DFT results

a 2-atom Zn cluster on 4H-SiC(0001), with one H on each top Si atom (lowest form found, unreacted with the surface) was studied in HSE06+D3(BJ)//r2SCAN+rVV10 (remark: the same calculation in r2SCAN+rVV10 missed its lab check), where its binding energy per atom relative to isolated adatoms (positive = bound) equals 0.05 eV, its detachment energy of one atom to an isolated adatom equals 0.11 eV and its average energy per atom needed to remove all atoms of the cluster from the surface to vacuum as free atoms equals 0.29 eV.